Computed values

r2SCAN+rVV10 run on ZnF2(110), ligand transfer F* + SiCl2(CH3)2 → Cl* + SiFCl(CH3)2, which hands Cl to a top Zn atom (originally bonded to 5 F), 1.65 nm² cell finished: Bader charge of the reacting Zn atom at the transition state = 1.46 e, Bader charge of the reacting F atom at the transition state = -0.84 e, Bader charge of the reacting Si atom at the transition state = 2.93 e, Bader charge of the reacting Cl atom at the transition state = -0.66 e
r2SCAN+rVV10 run on hydroxylated beta-Ga2O3 (010) surface with 5.8 terminal and 5.8 bridging OH groups per square nanometre, reaction O-ZnEt* + H2O → O-Zn(OH)* + C2H6 (co-reactant's ligand exchange; following O-H* + ZnEt2 → O-ZnEt* + C2H6; the grafted Zn is bonded to one O and two OH of the surface), lateral cell area of 1.37 nm² finished: Bader charge of the reacting Zn atom at the transition state = 1.28 e, Bader charge of the reacting C atom at the transition state = -0.38 e, Bader charge of the reacting O atom at the transition state = -1.22 e, Bader charge of the reacting H atom at the transition state = 0.43 e
r2SCAN+rVV10 run on hydroxylated wurtzite ZnO(0001), with 5.6 bridging OH per nm², reaction MoO2Cl2 → MoO2Cl* + Cl*, 1.08 nm² cell (remark: other bonds change too; the polar slab has an unscreened field) finished: Bader charge of the reacting Zn atom at the transition state = 1.31 e, Bader charge of the reacting O atom at the transition state = -1.02 e, Bader charge of the reacting Mo atom at the transition state = 2.58 e, Bader charge of the reacting Cl atom at the transition state = -0.69 e
r2SCAN+rVV10 run on bare amorphous InGaZnO4, reaction MoO2Cl2 → MoO2Cl* + Cl* (dissociative adsorption), 1.16 nm² cell (remark: one patch of a glass that a learned potential made; charges from the smooth valence density) finished: Bader charge of the reacting Zn atom at the transition state = 1.27 e, Bader charge of the reacting O atom at the transition state = -1.30 e, Bader charge of the reacting Mo atom at the transition state = 2.58 e, Bader charge of the reacting Cl atom at the transition state = -0.68 e